Computed values

r²SCAN gives the 60 Zn atoms in a-InZnO (In:Zn = 1:5) (undefected host, quenched structure no. 2) (remark: such values missed their lab check; a learned potential made the glass) an average magnitude of the ⁶⁷Zn quadrupole coupling constant C_Q over all Zn atoms of 19.3 MHz, a magnitude of the ⁶⁷Zn quadrupole coupling constant C_Q averaged over the 47 atoms with 4 O nearest neighbors of 19.6 MHz and a magnitude of the ⁶⁷Zn quadrupole coupling constant C_Q averaged over the 12 atoms with 5 O nearest neighbors of 15.6 MHz.

HSE06 on r2SCAN geometries predicts that amorphous InGaZnO_x (In/Ga/Zn molar ratio 4/2/3) (without defects) (remark: such values missed their lab check; a learned potential made the glass) has a mean size of the quadrupole coupling C_Q of ⁶⁷Zn (highest of 6 quenched samples) of 24.5 MHz, a scatter (1σ) of the mean size of the quadrupole coupling C_Q of ⁶⁷Zn (over 6 quenched samples) of 1.8 MHz, a mean size of the quadrupole coupling C_Q of ⁷¹Ga (mean over 6 quenched samples) of 16.1 MHz, a mean size of the quadrupole coupling C_Q of ⁷¹Ga (lowest of 6 quenched samples) of 14.4 MHz, a mean size of the quadrupole coupling C_Q of ⁷¹Ga (highest of 6 quenched samples) of 18.3 MHz and a scatter (1σ) of the mean size of the quadrupole coupling C_Q of ⁷¹Ga (over 6 quenched samples) of 1.3 MHz.

r²SCAN predicts that the 18 Zn atoms in amorphous InGaZnO_x (In/Ga/Zn molar ratio 1/2/1) (undefected host, quenched structure no. 3) (remark: such values missed their lab check; a learned potential made the glass) has an average magnitude of the ⁶⁷Zn quadrupole coupling constant C_Q over all Zn atoms of 22.5 MHz, a magnitude of the ⁶⁷Zn quadrupole coupling constant C_Q averaged over the 11 atoms with 4 O nearest neighbors of 22.0 MHz and a magnitude of the ⁶⁷Zn quadrupole coupling constant C_Q averaged over the 6 atoms with 5 O nearest neighbors of 18.9 MHz.

r²SCAN predicts that the 24 Zn atoms in amorphous InGaZnO4 (cooled at 3 K/ps) (defect-free, quenched sample 1) (remark: such values missed their lab check; a learned potential made the glass) has an average magnitude of the ⁶⁷Zn quadrupole coupling constant C_Q over all Zn atoms of 21.0 MHz, a magnitude of the ⁶⁷Zn quadrupole coupling constant C_Q averaged over the 18 atoms with 4 O nearest neighbors of 21.9 MHz and a magnitude of the ⁶⁷Zn quadrupole coupling constant C_Q averaged over the 6 atoms with 5 O nearest neighbors of 18.3 MHz.